HSE06 + SOC gives an In0.0625Al0.4375Ga0.5N/GaN heterostructure on GaN(10−10) a CBM of GaN relative to In0.0625Al0.4375Ga0.5N of -0.269 eV, a calculated band gap Eg of In0.0625Al0.4375Ga0.5N of 3.730 eV and a calculated band gap Eg of GaN of 3.222 eV. HSE06 + SOC gives an AlGaN (Al fraction 0.9375)/AlGaN (Al fraction 0.25) heterostructure on GaN(0001) a CBM of Al0.25Ga0.75N relative to Al0.9375Ga0.0625N of -0.954 eV, a calculated band gap Eg of Al0.9375Ga0.0625N of 4.930 eV and a calculated band gap Eg of Al0.25Ga0.75N of 3.683 eV. HSE06 + SOC gives an InP/In0.75Ga0.25As0.1875P0.8125 heterostructure on InP(110) a CBM of In0.75Ga0.25As0.1875P0.8125 relative to InP of -0.089 eV, a VBM of InP relative to In0.75Ga0.25As0.1875P0.8125 of -0.143 eV, a calculated band gap Eg of InP of 1.384 eV and a calculated band gap Eg of In0.75Ga0.25As0.1875P0.8125 of 1.152 eV. HSE06 + SOC predicts that a ZnCdS (Zn fraction 0.1875)/Al0.4375Ga0.5625P0.875Sb0.125 heterostructure on Ge(110) (remark: this method failed a lab check: barrier for electrons) has a CBM of Al0.4375Ga0.5625P0.875Sb0.125 relative to Zn0.1875Cd0.8125S of 0.668 eV. a dielectric-dependent hybrid + SOC gives a LaYO3/BaZr0.75Hf0.25O3 heterostructure on LaYO3(001) (remark: this method failed a lab check: barrier for electrons) a CBM of BaZr0.75Hf0.25O3 relative to LaYO3 of -1.867 eV. HSE06 + SOC predicts that a Hg0.3125Cd0.6875Se0.9375Te0.0625/CdS0.5625Se0.375Te0.0625 heterostructure on GaSb(001) has a CBM of CdS0.5625Se0.375Te0.0625 relative to Hg0.3125Cd0.6875Se0.9375Te0.0625 of 0.463 eV, a VBM of Hg0.3125Cd0.6875Se0.9375Te0.0625 relative to CdS0.5625Se0.375Te0.0625 of 0.357 eV, a calculated band gap Eg of Hg0.3125Cd0.6875Se0.9375Te0.0625 of 0.739 eV and a calculated band gap Eg of CdS0.5625Se0.375Te0.0625 of 1.558 eV. HSE06 + SOC gives In0.25Ga0.75As0.25Sb0.75/GaSb on GaSb(001) a CBM of GaSb relative to In0.25Ga0.75As0.25Sb0.75 of 0.331 eV, a VBM of In0.25Ga0.75As0.25Sb0.75 relative to GaSb of -0.065 eV, a calculated band gap Eg of In0.25Ga0.75As0.25Sb0.75 of 0.323 eV and a calculated band gap Eg of GaSb of 0.589 eV. HSE06 + SOC predicts that In0.375Al0.0625Ga0.5625As0.25P0.75/Al0.3125Ga0.6875As on GaAs(001) has a CBM of Al0.3125Ga0.6875As relative to In0.375Al0.0625Ga0.5625As0.25P0.75 of 0.095 eV, a VBM of In0.375Al0.0625Ga0.5625As0.25P0.75 relative to Al0.3125Ga0.6875As of -0.174 eV, a calculated band gap Eg of In0.375Al0.0625Ga0.5625As0.25P0.75 of 1.796 eV and a calculated band gap Eg of Al0.3125Ga0.6875As of 1.718 eV. HSE06 + SOC gives Si0.46875Ge0.53125/Si0.28125Ge0.71875 on Ge(001) a CBM of Si0.28125Ge0.71875 relative to Si0.46875Ge0.53125 of 0.194 eV, a VBM of Si0.46875Ge0.53125 relative to Si0.28125Ge0.71875 of -0.101 eV, a calculated band gap Eg of Si0.46875Ge0.53125 of 0.681 eV and a calculated band gap Eg of Si0.28125Ge0.71875 of 0.774 eV. HSE06 + SOC gives an AlGaN (Al fraction 0.9375)/AlGaN (Al fraction 0.375) heterostructure on GaN(0001) a CBM of Al0.375Ga0.625N relative to Al0.9375Ga0.0625N of -0.808 eV, a calculated band gap Eg of Al0.9375Ga0.0625N of 4.930 eV and a calculated band gap Eg of Al0.375Ga0.625N of 3.881 eV. HSE06 + SOC predicts that a ZnMgS (Zn fraction 0.1875)/HgZnS (Hg fraction 0.25) heterostructure on Zn0.1875Mg0.8125S(110) has a CBM of Hg0.25Zn0.75S relative to Zn0.1875Mg0.8125S of -1.047 eV, a VBM of Zn0.1875Mg0.8125S relative to Hg0.25Zn0.75S of -1.014 eV, a calculated band gap Eg of Zn0.1875Mg0.8125S of 4.224 eV and a calculated band gap Eg of Hg0.25Zn0.75S of 2.162 eV. HSE06 + SOC gives an InAlSb (In fraction 0.75)/InGaSb (In fraction 0.75) heterostructure on InSb(001) (remark: a layer has next to no gap) a CBM of In0.75Ga0.25Sb relative to In0.75Al0.25Sb of -0.356 eV, a VBM of In0.75Al0.25Sb relative to In0.75Ga0.25Sb of -0.117 eV, a calculated band gap Eg of In0.75Al0.25Sb of 0.387 eV and a calculated band gap Eg of In0.75Ga0.25Sb of -0.086 eV. HSE06 + SOC gives In0.5625Ga0.4375As/Al0.375Ga0.625As0.8125Sb0.1875 on In0.375Ga0.625As(001) a CBM of Al0.375Ga0.625As0.8125Sb0.1875 relative to In0.5625Ga0.4375As of 0.653 eV, a VBM of In0.5625Ga0.4375As relative to Al0.375Ga0.625As0.8125Sb0.1875 of 0.037 eV, a calculated band gap Eg of In0.5625Ga0.4375As of 0.629 eV and a calculated band gap Eg of Al0.375Ga0.625As0.8125Sb0.1875 of 1.319 eV. HSE06 + SOC predicts that an AlAs/Al0.375Ga0.625As0.9375P0.0625 heterostructure on GaAs(001) has a CBM of Al0.375Ga0.625As0.9375P0.0625 relative to AlAs of 0.232 eV, a VBM of AlAs relative to Al0.375Ga0.625As0.9375P0.0625 of -0.345 eV, a calculated band gap Eg of AlAs of 1.971 eV and a calculated band gap Eg of Al0.375Ga0.625As0.9375P0.0625 of 1.858 eV. HSE06 + SOC predicts that an In0.3125Ga0.6875As0.25P0.75/AlGaAs (Al fraction 0.5625) heterostructure on GaAs(001) has a CBM of Al0.5625Ga0.4375As relative to In0.3125Ga0.6875As0.25P0.75 of 0.221 eV, a VBM of In0.3125Ga0.6875As0.25P0.75 relative to Al0.5625Ga0.4375As of 0.003 eV, a calculated band gap Eg of In0.3125Ga0.6875As0.25P0.75 of 1.732 eV and a calculated band gap Eg of Al0.5625Ga0.4375As of 1.956 eV. HSE06 + SOC predicts that an InAlP (In fraction 0.375)/AlGaAs (Al fraction 0.125) heterostructure on GaAs(001) has a CBM of Al0.125Ga0.875As relative to In0.375Al0.625P of 0.034 eV, a VBM of In0.375Al0.625P relative to Al0.125Ga0.875As of -0.736 eV, a calculated band gap Eg of In0.375Al0.625P of 2.141 eV and a calculated band gap Eg of Al0.125Ga0.875As of 1.439 eV. a dielectric-dependent hybrid + SOC gives a Sr0.5Pb0.5ZrO3/SrZrO3 heterostructure on Ba0.5Sr0.5HfO3(001) (remark: this method failed a lab check: barrier for electrons) a CBM of SrZrO3 relative to Sr0.5Pb0.5ZrO3 of 0.362 eV. a dielectric-dependent hybrid + SOC gives β-Al0.25Ga1.75O3/β-Al0.75In0.25GaO3 on β-Ga2O3(001) a CBM of β-Al0.75In0.25GaO3 relative to β-Al0.25Ga1.75O3 of 0.255 eV, a calculated band gap Eg of β-Al0.25Ga1.75O3 of 5.231 eV and a calculated band gap Eg of β-Al0.75In0.25GaO3 of 5.496 eV. a dielectric-dependent hybrid + SOC predicts that a β-Ga2O3/β-(Al0.125Ga0.875)2O3 heterostructure on β-(Al0.125Ga0.875)2O3(−201) has a CBM of β-(Al0.125Ga0.875)2O3 relative to β-Ga2O3 of 0.192 eV, a calculated band gap Eg of β-Ga2O3 of 5.118 eV and a calculated band gap Eg of β-(Al0.125Ga0.875)2O3 of 5.306 eV. a dielectric-dependent hybrid + SOC gives a β-(Al0.625Ga0.375)2O3/β-(Al0.75Ga0.25)2O3 heterostructure on β-(Al0.75Ga0.25)2O3(−201) a CBM of β-(Al0.75Ga0.25)2O3 relative to β-(Al0.625Ga0.375)2O3 of 0.191 eV, a calculated band gap Eg of β-(Al0.625Ga0.375)2O3 of 6.748 eV and a calculated band gap Eg of β-(Al0.75Ga0.25)2O3 of 7.043 eV. HSE06 + SOC predicts that an In0.6875Al0.1875Ga0.125As/InP heterostructure on InP(110) has a CBM of InP relative to In0.6875Al0.1875Ga0.125As of 0.153 eV, a VBM of In0.6875Al0.1875Ga0.125As relative to InP of 0.415 eV, a calculated band gap Eg of In0.6875Al0.1875Ga0.125As of 0.816 eV and a calculated band gap Eg of InP of 1.384 eV. HSE06 + SOC predicts that a CdSTe (Te fraction 0.9375)/CdSTe (Te fraction 0.8125) heterostructure on CdTe(001) has a CBM of CdS0.1875Te0.8125 relative to CdS0.0625Te0.9375 of -0.107 eV, a VBM of CdS0.0625Te0.9375 relative to CdS0.1875Te0.8125 of 0.046 eV, a calculated band gap Eg of CdS0.0625Te0.9375 of 1.172 eV and a calculated band gap Eg of CdS0.1875Te0.8125 of 1.111 eV. a dielectric-dependent hybrid + SOC predicts that a La0.5Y0.5GaO3/PbTiO3 heterostructure on SrTiO3(001) (remark: this method failed a lab check: barrier for electrons) has a CBM of PbTiO3 relative to La0.5Y0.5GaO3 of -2.159 eV. HSE06 + SOC predicts that an In0.125Ga0.875As0.375Sb0.625/GaSb heterostructure on InAs(001) has a CBM of GaSb relative to In0.125Ga0.875As0.375Sb0.625 of 0.417 eV, a VBM of In0.125Ga0.875As0.375Sb0.625 relative to GaSb of -0.119 eV, a calculated band gap Eg of In0.125Ga0.875As0.375Sb0.625 of 0.313 eV and a calculated band gap Eg of GaSb of 0.610 eV.